Calculated properties

At the LDA level, intermetallic HfZr3Ga2 (No. 42) (remark: doubtful: it includes the strain energy of another functional's geometry) shows an enthalpy of mixing ΔH_mix from the I4/mcm end members Zr2Ga and Hf2Ga of 2.560 meV per atom.